[DFT (LDA)] Al4P3As (Amm2), +1% biaxial strain in the (001) plane (remark: doubtful): CBM effective mass = 0.30 m_e
[LDA+U] AlBi₂FeO₆ (R3̄), (0001) in-plane biaxial strain of -1%: CBM effective mass = 0.67 m_e
[DFT (r2SCAN)] MoSe₄W, 2D sheet: CBM effective mass = 0.41 m_e
[DFT (r2SCAN)] A-type lanthanum oxide, (0001) in-plane biaxial strain of -0.8% (remark: doubtful): CBM effective mass = 1.37 m_e
[DFT (LDA)] K₂Li₈NbO₁₀Ta (P1) (remark: doubtful): CBM effective mass = 5.32 m_e
[DFT (r2SCAN)] α-GaHO₂: CBM effective mass = 0.31 m_e
[DFT (PBE)] KO4I (I41/a): CBM effective mass = 0.75 m_e
[WC] BiKO₂ (R3̄m): CBM effective mass = 0.33 m_e
[TPSS] MgN₄Si₂Zn (Pc), +2.4% [010] uniaxial strain: CBM effective mass = 0.32 m_e
[DFT (PBE)] As₂Ga₅P₃ (R3m), -4.5% [11̄00] uniaxial strain: CBM effective mass = 0.17 m_e
[PW91] aluminum hydride (AlH₃) (R3̄c), (0001) in-plane biaxial strain of -1.6%: CBM effective mass = 0.31 m_e
[DFT (PBE)] GeHfO₈SnZr (Pm), -1.5% [001] uniaxial strain: CBM effective mass = 0.39 m_e
[DFT (PBEsol)] As₂GaSc (P3m1): CBM effective mass = 0.75 m_e
[DFT (r2SCAN)] Al₂BaO₆Ti (P4/mmm): CBM effective mass = 1.04 m_e
[LAK] Al₂Ga₃P₅ (I4̄m2), in the unit cell of Ga₃Al₂As₅: CBM effective mass = 0.14 m_e
[GLLB-SC] PbSSeSn, 2D sheet: CBM effective mass = 0.19 m_e